| Compound | System | Theory | Remark | Mean initial-state Si 2p binding energy shift relative to the average in the Si interior [eV] | min ΔE_B(Si 2p, initial state) relative to the Si interior mean [eV] | Highest initial-state silicon 2p binding energy minus the corresponding mean inside the Si [eV] |
|---|---|---|---|---|---|---|
| ZrO2/SiO2 on Si(001) | model's 10 Si atoms bonded to two O and two Si in the Si in a stack | PBEsol on HSE06 geometries | atoms' shifts narrowly missed their lab check; one small model of the interface; the frozen core made Si's shifts 12% too large in test molecules | 0.92 | 0.68 | 1.20 |